First-principles data

formula	case	method	remark	result
OH-terminated amorphous SiO<sub>2</sub> (4.1 OH nm⁻²)	band of the twist of CH2 bonded to C and N (mixed with the umbrella of CH3 bonded to C; the higher in wavenumber of 2 such; one mode per cell) at the reacting site after the step O-H* + SiMe3(NEt2) → O-SiMe2(NEt2)* + CH4, slab model with a cell area of 1.5 nm²	r2SCAN+rVV10	such values missed their lab check in r2SCAN+rVV10; one small patch, and a learned potential made the glass; the product may have lower forms	harmonic vibrational frequency 1381 cm⁻¹
adsorbate-free Ru(0001)	band of the antisymmetric Ru-O stretch of O bonded to C and three Ru (mixed with the skeletal bend at Ru bonded to O and 9 Ru; 2 modes per cell) at the reacting site before the step OMe* → H2C=O* + H* (earlier: OMe is adsorbed alone), slab model with a cell area of 1.0 nm²	rev-vdW-DF2	such values missed their lab check in r2SCAN+rVV10	intensity-weighted mean harmonic frequency 325 cm⁻¹
baddeleyite-type HfO<sub>2</sub>	C–Y defect pair (CO–YHf), charge +2, at a 3-fold site of O, C1 symmetry, local vibrational mode: the highest of 2, mainly a stretch of O-C	RPBE at r2SCAN's lattice	its lab check passed, but had no case like this	harmonic frequency 1055 cm⁻¹